Within PET-OMat-S (machine-learned potential), pyrite-type MgSe₂ (No. 205) is found to have an average κ_L at 300 K of 5.765 W/m-K and an orientation-averaged phonon thermal conductivity at 300 K for isotopically pure material of 6.143 W/m-K.

Within r2SCAN meta-GGA, Sn₂GaO (No. 160) is found to have a lowest optical phonon frequency at Γ (imaginary shown as negative) of 28.90 1/cm.

LiAl₂BiO₆ (No. 146) was studied in WC (remark: doubtful), where its orientationally averaged effective hole mass (harmonic average) equals 3.655 m_0.

Ca₂Hg₂SiGe (No. 187) was studied in r2SCAN meta-GGA, where its C33 equals 58.75 GPa, its C44 equals 27.92 GPa, its ν_VRH equals 0.247, its longitudinal sound speed in the polycrystalline material equals 3.790 km s⁻¹, its polycrystalline transverse sound velocity equals 2.196 km s⁻¹ and its θ_D from elastic constants equals 251.5 K.

Rb2NaInCl4 (P2/m) was studied in r2SCAN+SOC, where its cell volume per atom equals 32 Å3/atom.

Within GGA-PBEsol, B₅N₃PAs (No. 44) (under +2.25% shear between [001] and [100]) is found to have a computed E_gap of 0.2 eV.

Within GGA-PBEsol, Ta₂VCu (No. 131) is found to have a magnetic moment per atom of 0.2 μ_B/atom.

Within HSE06 hybrid DFT, Mo₂Sn₃Pb (No. 42) is found to have an E_f of 0.1 eV/atom.

Within MACE-MPA-0 (machine-learned potential), NbFeNiSi₂ (No. 119) is found to have a VRH shear modulus G of 87.06 GPa, a Hill-averaged Young's modulus of 229.3 GPa, a C11 of 288.0 GPa, a C12 of 149.8 GPa, a C13 of 172.2 GPa and a C33 of 320.6 GPa.

Within r2SCAN+SOC, Ta₄N₃ (No. 139) (ε_[001] = +1.6%, uniaxial) is found to have an electronic density of states near the Fermi level (within about 0.2 eV) of 0.265 states/eV per atom, a strain energy E_s of 4.926 meV per atom and a σ (uniaxial, tension positive) of 8.066 GPa.

MgRuO4 (Pnc2) (+1.6% biaxial strain in the (001) plane) was studied in r2SCAN meta-GGA (remark: without LO-TO splitting), where its highest phonon wavenumber at q = 0 (without LO–TO splitting) equals 710 1/cm.

FrLuSe₂ (No. 166) (-0.8% equibiaxial strain in (101̄0)) was studied in r2SCAN meta-GGA, where its computed minimum direct band gap equals 2.468 eV.

Within HSE06 hybrid DFT, chalcopyrite copper indium sulfide (+1% equibiaxial strain in (001)) is found to have a lowest optical phonon frequency at Γ (imaginary shown as negative) of 70.99 1/cm.

Within HSE06 hybrid DFT, Hf₅Al₂ (No. 12) (P = 6 GPa) is found to have an electronic density of states near the Fermi level (within about 0.2 eV) of 0.649 states/eV per atom.

AuSn (No. 191) was studied in MACE-MPA-0 (machine-learned potential) (remark: doubtful: it relaxed to a cell whose proportions differ from the given one's by over 8%), where its lowest optical phonon frequency at Γ (imaginary shown as negative) equals -30.98 1/cm.

Ge₅Si₃ (No. 6) (+1.2% equibiaxial strain in (001)) was studied in GFN1-xTB (tight binding) (remark: without LO-TO splitting), where its highest phonon wavenumber at q = 0 (without LO–TO splitting) equals 323 1/cm.